Computed values

Task: estimate the r2SCAN+rVV10 result for W on Hf's site near the interface of amorphous HfO2 on monolayer WSe2 (3.4 Å into the amorphous HfO2 from interface 1, at a site bonded to 6 O) (remark: one site in one model; shallow levels aren't counted).
Answer: equilibrium charge state at EF = E_VBM of monolayer WSe2 2 e and stable defect charge at EC − EF = 0 in 1L WSe2 0.00 e